With PBEsol+DMFT, we obtain for the Nb-Mn-In compound Nb6MnIn in No. 200 a largest paramagnetic-state d-shell local moment at long times of 0.792 μ_B, a maximum short-time (τ = 0) d-shell moment of 2.394 μ_B and a quasiparticle mass renormalization of 1.281.